Simulation summary

C3Fe17Y2 (R-3m)
functional: GGA-PBE
remark: doubtful: it includes the strain energy of another functional's geometry
ΔE_f: -0.07 eV per atom

In4PAsSb2 (P3m1), -0.75% biaxial strain in the (0001) plane
functional: r²SCAN
mean atomic volume: 30.7 Å³ per atom

GeSn (P63mc)
functional: PET-OMAD-S (machine-learned potential)
remark: without LO-TO splitting
highest-frequency Γ mode without LO–TO splitting: 226 cm-1

Cu2LuTl (Fm-3m)
functional: r²SCAN
electronic DOS in a window of about ±0.2 eV centered on the Fermi energy: 0.278 states/eV per atom
average v_F: 8.334 10⁵ m/s